First-principles data

- orthorhombic Zn11Ca3 (Immm): r²SCAN plasma energy 4.59 eV, Fermi velocity vF (rms) 6.32 ×10⁵ m/s, product of electrical resistivity ρ and carrier mean free path λ 15.8 ×10⁻¹⁶ Ω m², minimum plasma energy ħω_p 4.12 eV, highest plasma frequency ωp in any direction 5.26 eV, ρ × λ (best axis) 12.3 ×10⁻¹⁶ Ω m²
- tetragonal Ag4Mg5Sc (P4/mmm): r²SCAN bare intraband plasma frequency ħω_p 6.15 eV, lowest bare plasma energy over all polarisations 6.03 eV, lowest bulk plasmon energy 8.95 eV, localized surface plasmon resonance quality factor −ε1/ε2 at 633 nm 0.75, solar absorptance αs (opaque) 23 %, visible transmittance T_vis at a film thickness of 10 nm 25 %